DFT results

potassium barium protactinium oxide (K4Ba3PaO8) [C2/m] | r2SCAN | ΔE_f: -2.49 eV/atom
ScZrAs [P4/nmm] | r2SCAN | wavelength at the reflectance minimum: 570 nm | reflectance R(λ_dip): 37 %
magnesium cobalt silicide (Mg3Co3Si8) [F-43m] | r2SCAN | plasma frequency ω_p: 2.20 eV | √⟨v_F²⟩: 2.56 ×10⁵ m/s | ρ·λ: 28.3 ×10⁻¹⁶ Ω m²
Ce5Si3 [P63/mcm] | r2SCAN | n(Ce 5d) per atom summed over filled states: 2.2 | DOS-weighted average of E − E_F over occupied Ce 5d states: -1.80 eV | n(Ce 4f) per atom summed over filled states: 1.1 | DOS-weighted average of E − E_F over occupied Ce 4f states: -0.47 eV | n(Si 3p) per atom summed over filled states: 2.9 | DOS-weighted average of E − E_F over occupied Si 3p states: -1.71 eV
La-Ni-Zn compound La5Ni2Zn [I4/mcm] | r2SCAN | plasma frequency ω_p: 2.29 eV | √⟨v_F²⟩: 2.39 ×10⁵ m/s | ρ·λ: 25.5 ×10⁻¹⁶ Ω m² | ω_p,min: 2.24 eV | maximum plasma frequency: 2.40 eV | electrical resistivity times electron mean free path (ρ·λ) for transport along the best axis: 23.2 ×10⁻¹⁶ Ω m²
Pt-Au-Ga compound Pt9AuGa2 [P4/mmm] | r2SCAN | maximum ρλ over the transport axes: 16.3 ×10⁻¹⁶ Ω m²
PbZrSiO5 [C2/c] | r2SCAN | splitting of the top two valence bands: 0.58 eV
lanthanum rhodium platinum arsenide (LaRhPtAs2) [P4/nmm] | HSE06 | calculated electronic band gap: 0.00 eV